DFT results

compound & space group & system & theory & remark & result \\
\hline
CrIr5 & Amm2 & neutral Ir vacancy (site 2 of 5), 36-atom cell, Cr-rich & HSE & doubtful: it includes the strain energy of another functional's geometry & formation energy E_f 2.2 eV \\
B-Ta2O5 & - & indium incorporated on the tantalum sublattice, 1 in 8 & r²SCAN & - & substitution energy 9.1 eV \\
GaV5B2 & I4/mcm, #140 & neutral hydrogen at an interstitial site, 32-atom cell & GGA-PBEsol & - & near-Fermi-level density of states (DOS, window half-width ≈ 0.4 eV) 0.569 states/eV per atom \\
Al4CuCo2 & I4/mmm, #139 & - & EAM (force field) & - & bulk modulus K 92 GPa \\
NiSr2O3Cl & - & (100) slab, about 8 Å thick, with Co for the outermost Ni & GGA-PBEsol & - & work function Φ 4.4 eV \\
ZrCo3B2 & P6/mmm & - & r²SCAN+SOC & - & near-Fermi-level density of states (DOS, window half-width ≈ 0.4 eV) 0.487 states/eV per atom \\
Sn2CuAu2Ni3 & Pm, #6 & neutral gold vacancy (next to 2 Au, 6 Ni and 4 Sn), 32-atom cell, from the pure elements & HSE & doubtful: it includes the strain energy of another functional's geometry & formation energy E_f 0.3 eV \\
Au3AgZn4 & R-3m & neutral Zn vacancy (14-fold site), 32-atom cell & GGA-PBEsol & - & near-Fermi-level density of states (DOS, window half-width ≈ 0.4 eV) 0.247 states/eV per atom \\